r2SCAN+rVV10 run on orthorhombic Ru3GaAs2 in Pnma finished: ρ_calc = 9.85 g/cc, energy relative to the most stable decomposition products = 65 meV per atom, atomisation energy per atom = 5.16 eV/atom, density of states at the Fermi level = 0.50 per eV per atom
DFT (r2SCAN) run on Ba2YCu3O7 in Pmmm finished: ρ_calc = 6.43 g/cc, atomisation energy per atom = 5.12 eV/atom, density of states at the Fermi level = 0.194 per eV per atom; vs experimental value: density = 6.3 g/cm³ (orthorhombic, ceramic, 298 K, theoretical full density, oxygen-deficient O7-y)
DFT (r2SCAN) run on Ta3Cu2C2 in R-3m finished: ρ_calc = 12.79 g/cc, atomisation energy per atom = 7.02 eV/atom, density of states at the Fermi level = 0.464 per eV per atom
r2SCAN+rVV10 run on RbCdBO3 in P213 finished: ρ_calc = 4.34 g/cc, energy relative to the most stable decomposition products = 27 meV per atom, atomisation energy per atom = 4.90 eV/atom
DFT (r2SCAN) run on tetragonal Zr2Si2SbTe in P4/nmm finished: ρ_calc = 6.53 g/cc, energy relative to the most stable decomposition products = 47 meV per atom, atomisation energy per atom = 4.98 eV/atom, density of states at the Fermi level = 0.28 per eV per atom
r2SCAN+U run on monoclinic Ti5O6 in Cc finished: ρ_calc = 4.75 g/cc, energy relative to the most stable decomposition products = 41 meV per atom; vs experimental value: TiO1.20 (alloy, cubic, Fm-3m): density = 4.803 g/cm³ (298 K, macroscopic density, quenched from 1000 C, vacancy-containing)
DFT (r2SCAN) run on orthorhombic V7Si16 in F222 finished: ρ_calc = 4.50 g/cc, energy relative to the most stable decomposition products = 71 meV per atom, atomisation energy per atom = 5.02 eV/atom, density of states at the Fermi level = 0.48 per eV per atom
DFT (r2SCAN) run on Ti8ON3 in C2/m finished: ρ_calc = 4.97 g/cc, energy relative to the most stable decomposition products = 20 meV per atom, atomisation energy per atom = 6.12 eV/atom, density of states at the Fermi level = 0.86 per eV per atom
DFT (r2SCAN) run on tetragonal KPt4Zn2 in P4/mmm finished: ρ_calc = 11.52 g/cc, energy relative to the most stable decomposition products = 206 meV per atom, atomisation energy per atom = 4.08 eV/atom, density of states at the Fermi level = 0.41 per eV per atom
DFT (r2SCAN) run on tetragonal Li4Pr2BeSiO8 in P-42m finished: ρ_calc = 4.72 g/cc, energy relative to the most stable decomposition products = 65 meV per atom
DFT (r2SCAN) run on tetragonal Cu2ZnSe2 in P-4m2 finished: ρ_calc = 6.18 g/cc, energy relative to the most stable decomposition products = 146 meV per atom, atomisation energy per atom = 3.15 eV/atom
DFT (r2SCAN) run on Hf2Tl2N in P-3m1 finished: ρ_calc = 13.58 g/cc, atomisation energy per atom = 4.95 eV/atom, density of states at the Fermi level = 0.646 per eV per atom
DFT (r2SCAN) run on monoclinic LiCuZnTe2 in Cm finished: ρ_calc = 5.66 g/cc, energy relative to the most stable decomposition products = 89 meV per atom, atomisation energy per atom = 2.82 eV/atom
DFT (r2SCAN) run on monoclinic Zn7Ge(SH)12F4 in C2 finished: ρ_calc = 2.58 g/cc, energy relative to the most stable decomposition products = 63 meV per atom, atomisation energy per atom = 3.02 eV/atom
DFT (r2SCAN) run on orthorhombic BaHgS2 in Pmc2_1 finished: ρ_calc = 5.76 g/cc, energy relative to the most stable decomposition products = 16 meV per atom, atomisation energy per atom = 3.48 eV/atom; vs experimental value: density = 5.92 g/cm³ (measured density)
DFT (r2SCAN) run on orthorhombic TaVO5 in Pnma finished: ρ_calc = 4.50 g/cc, energy relative to the most stable decomposition products = -37 meV per atom, atomisation energy per atom = 6.67 eV/atom
r2SCAN+U run on rhombohedral CuCo2O4H in R-3m finished: ρ_calc = 5.87 g/cc, energy relative to the most stable decomposition products = 20 meV per atom
DFT (r2SCAN) run on Nb5Tc4Ir in P4/mmm finished: ρ_calc = 10.84 g/cc, energy relative to the most stable decomposition products = 59 meV per atom, atomisation energy per atom = 6.83 eV/atom, density of states at the Fermi level = 0.58 per eV per atom
DFT (r2SCAN) run on triclinic Li7CuSi4O12 in P1 finished: ρ_calc = 2.89 g/cc, energy relative to the most stable decomposition products = 32 meV per atom, atomisation energy per atom = 5.40 eV/atom
DFT (r2SCAN) run on monoclinic Mg5Ga2Se8 in P2 finished: ρ_calc = 3.80 g/cc, energy relative to the most stable decomposition products = 31 meV per atom, atomisation energy per atom = 3.49 eV/atom
DFT (r2SCAN) run on monoclinic Na2HgSiO4 in Pc finished: ρ_calc = 5.02 g/cc, energy relative to the most stable decomposition products = 42 meV per atom, atomisation energy per atom = 4.31 eV/atom
DFT (r2SCAN) run on tetragonal W2CoIn in I4/mmm finished: ρ_calc = 13.49 g/cc, atomisation energy per atom = 5.68 eV/atom, density of states at the Fermi level = 0.402 per eV per atom
r2SCAN+rVV10 run on monoclinic Li2H3IO6 in P2_1/m finished: ρ_calc = 3.69 g/cc, energy relative to the most stable decomposition products = 7 meV per atom, atomisation energy per atom = 3.56 eV/atom
DFT (r2SCAN) run on rhombohedral Sc2TaRe3 in R-3m finished: ρ_calc = 12.85 g/cc, energy relative to the most stable decomposition products = 43 meV per atom, atomisation energy per atom = 6.76 eV/atom, density of states at the Fermi level = 0.54 per eV per atom